Calculated properties

Crystal  Case  Method  Remark  Result
gas-phase protolysis Ru(C2H5)Cp(CO)2 + HI → Ru(C2H5)I(CO)2 + CpH  -  PW6B95-D3(BJ)//ωB97X-D3(BJ)  the same calculation in ωB97M-V missed its lab check on activation energies  activation enthalpy at 298 K relative to the separated reactants on the singlet surface 106.3 kJ mol⁻¹
gas-phase ligand-exchange reaction Ga(CH3)3 + SiH2Cl2 → Ga(CH3)2Cl + SiH2ClCH3  -  PBE0-D3(BJ)//ωB97X-D3(BJ)  not checked against measurements  activation enthalpy at 298 K relative to the separated reactants on the singlet surface 81.6 kJ mol⁻¹
gas-phase reaction Al(N(CH3)2)2I → AlH(N(CH3)2)I + CH3NCH2  -  rev-vdW-DF2//PBE0-D3(BJ)  the same calculation in ωB97M-V missed its lab check on main-group barriers; the saddle lies below the separated products  Eyring activation enthalpy at 298 K (single step) 150.8 kJ mol⁻¹
gas-phase reaction Si(CH3)2(N(CH3)2)2 + SiF(OH)(OSiH3)2 → Si(CH3)2(N(CH3)2)(OSiF(OSiH3)2) + HN(CH3)2  second reactant: a molecular model of a silanol beside a fluoride; surface modeled: silica  r2SCAN-D4//ωB97X-D3(BJ)  not checked against measurements; part of the path wasn't followed, so the barrier may be higher  activation enthalpy at 298 K relative to the separated reactants on the singlet surface 15.5 kJ mol⁻¹